compound & symmetry & system & method & remark & result \\
\hline
LaIrSi & P213 & r2SCAN structure & LAK + Boltzmann transport with a constant mean free path & the same calculation in r2SCAN missed its lab check & apparent carrier concentration from the magnitude of the mean Hall coefficient at 295 K 0.712 ×10²² cm⁻³; Hall mobility μH at 295 K per nanometer of mean free path 2.58 cm²/(V s) \\
reaction 3 Rh(CH2CHCH2)3(g) + 4 SiH3CH3(g) → Rh3Si4(s) + 31/3 CH3CHCH2(g) + 7/2 H2(g) & - & - & r2SCAN+rVV10//rev-vdW-DF2 & this method missed its lab check, putting depositions too far uphill & ΔE_elec of reaction -8.66 eV; reaction free energy at 200 °C with each gas at 1 bar -13.65 eV; reaction free energy at 300 °C with each gas at 1 bar -14.71 eV; reaction free energy at 400 °C with each gas at 1 bar -15.75 eV \\